Computed values

Co3GaAl2 (space group P4/mmm)
functional: HSEsol
stiffness matrix element C33: 383.3 GPa
stiffness matrix element C44: 159.2 GPa
ν (Hill average): 0.229
longitudinal wave speed c_L in a polycrystal: 7.357 km s⁻¹
S-wave velocity of the polycrystalline material: 4.361 km s⁻¹
Debye temperature Θ_D from the average sound velocity: 647.8 K

TaPt2SSe5 (space group P3m1)
functional: HSE06+D3(BJ)
stiffness matrix element C33: 47.81 GPa
stiffness matrix element C44: 36.08 GPa
ν (Hill average): 0.228

Zr2ZnGa3 (space group R-3m)
functional: DFT (PBEsol)
stiffness matrix element C33: 254.8 GPa
stiffness matrix element C44: 87.95 GPa
free-carrier plasma energy averaged over all directions: 2.468 eV
unscreened plasma energy in the basal plane: 2.536 eV
c-axis Drude plasma frequency: 2.327 eV
product of resistivity and electron mean free path, averaged over directions: 24.46 10⁻¹⁶ Ω m²

AlNO4 (space group I-4)
functional: DFT (PBEsol)
stiffness matrix element C33: 65.38 GPa
stiffness matrix element C44: 32.95 GPa
ν (Hill average): 0.274
longitudinal wave speed c_L in a polycrystal: 5.724 km s⁻¹
S-wave velocity of the polycrystalline material: 3.192 km s⁻¹
Debye temperature Θ_D from the average sound velocity: 477.0 K

CaAl2Se4 (space group I422)
functional: DFT (PBEsol)
stiffness matrix element C33: 117.6 GPa
stiffness matrix element C44: 24.38 GPa
ν (Hill average): 0.264
longitudinal wave speed c_L in a polycrystal: 4.071 km s⁻¹
S-wave velocity of the polycrystalline material: 2.307 km s⁻¹
Debye temperature Θ_D from the average sound velocity: 263.7 K

RuRh4Ga5 (space group P4/mmm)
functional: hybrid DFT (HSE06)
stiffness matrix element C33: 362.1 GPa
stiffness matrix element C44: 91.13 GPa
ν (Hill average): 0.306
longitudinal wave speed c_L in a polycrystal: 5.687 km s⁻¹
S-wave velocity of the polycrystalline material: 3.007 km s⁻¹
Debye temperature Θ_D from the average sound velocity: 420.8 K

Nb3WS8 (space group R-3m)
functional: BEEF-vdW
stiffness matrix element C33: 23.89 GPa
stiffness matrix element C44: 2.85 GPa
ω_max(Γ) of the simulation cell: 393.7 cm⁻¹
ν (Hill average): 0.249

TiRh2Ge2 (space group I4/mmm)
functional: hybrid DFT (HSE06)
stiffness matrix element C33: 310.1 GPa
stiffness matrix element C44: 21.05 GPa
ν (Hill average): 0.382
longitudinal wave speed c_L in a polycrystal: 5.291 km s⁻¹
S-wave velocity of the polycrystalline material: 2.311 km s⁻¹
Debye temperature Θ_D from the average sound velocity: 310.3 K

LaZnSi (space group P4/nmm)
functional: HISS
stiffness matrix element C33: 103.3 GPa
stiffness matrix element C44: 34.67 GPa
ν (Hill average): 0.318
longitudinal wave speed c_L in a polycrystal: 3.922 km s⁻¹
S-wave velocity of the polycrystalline material: 2.027 km s⁻¹
Debye temperature Θ_D from the average sound velocity: 237.1 K

MgZr2Zn (space group P4/mmm)
functional: DFT (PBEsol)
stiffness matrix element C33: 111.0 GPa
stiffness matrix element C44: 71.84 GPa
free-carrier plasma energy averaged over all directions: 4.787 eV
unscreened plasma energy in the basal plane: 5.300 eV
c-axis Drude plasma frequency: 3.545 eV
product of resistivity and electron mean free path, averaged over directions: 9.776 10⁻¹⁶ Ω m²

RbK2Cu3As2 (space group R-3m)
functional: DFT-LDA
stiffness matrix element C33: 57.59 GPa
stiffness matrix element C44: 20.63 GPa
ν (Hill average): 0.284
longitudinal wave speed c_L in a polycrystal: 3.453 km s⁻¹
S-wave velocity of the polycrystalline material: 1.895 km s⁻¹
Debye temperature Θ_D from the average sound velocity: 221.8 K

SrMgCu2Cd2 (space group P-3m1)
functional: DFT (PBEsol)
stiffness matrix element C33: 59.54 GPa
stiffness matrix element C44: 18.55 GPa
ν (Hill average): 0.315
longitudinal wave speed c_L in a polycrystal: 3.664 km s⁻¹
S-wave velocity of the polycrystalline material: 1.904 km s⁻¹
Debye temperature Θ_D from the average sound velocity: 228.7 K

Hf2SSe2Te (space group P3m1)
functional: BEEF-vdW
stiffness matrix element C33: 13.10 GPa
stiffness matrix element C44: 3.58 GPa
ν (Hill average): 0.209

Ca2CuNiGe2 (space group P-4m2)
functional: hybrid DFT (HSE06)
stiffness matrix element C33: 93.18 GPa
stiffness matrix element C44: 34.80 GPa
ν (Hill average): 0.241
longitudinal wave speed c_L in a polycrystal: 4.804 km s⁻¹
S-wave velocity of the polycrystalline material: 2.804 km s⁻¹
Debye temperature Θ_D from the average sound velocity: 342.4 K

HfMo4Se9Te (space group P3m1)
functional: rVV10
stiffness matrix element C33: 50.44 GPa
stiffness matrix element C44: 16.07 GPa
ν (Hill average): 0.253

Ir2Al2Ge (space group P-3m1)
functional: hybrid DFT (HSE06)
stiffness matrix element C33: 320.9 GPa
stiffness matrix element C44: 93.13 GPa
ν (Hill average): 0.315
longitudinal wave speed c_L in a polycrystal: 5.352 km s⁻¹
S-wave velocity of the polycrystalline material: 2.782 km s⁻¹
Debye temperature Θ_D from the average sound velocity: 371.9 K